Calculations on Ga2Sn2Se5 (Pna21) with r²SCAN+rVV10 yield a Ga 4s PDOS per atom integrated over occupied states of 1.0, an occupied Ga 4s band centre relative to the VBM of -7.41 eV, a Ga 4p PDOS per atom integrated over occupied states of 1.8, a Sn 5s PDOS per atom integrated over occupied states of 1.8, an occupied Sn 5s band centre relative to the VBM of -5.57 eV and a Sn 5p PDOS per atom integrated over occupied states of 1.8.